r2SCAN on r2SCAN+rVV10 geometries run on bare Mo(110), surface Mo atom (bonded to 10 Mo, and to 2 C and Ru of the adsorbate; 0.1 Å above the adsorbate-free surface's top heavy atom; one of 2 alike) beside intact adsorbed Ru(EtCp)2, coverage 0.89 per nm² (remark: partly dissociated, with a bond stretched by over 18%) finished: Bader charge on Mo in the ground state = 0.38 e, Bader charge on Mo in the core-hole state, including the charge of the hole = -0.10 e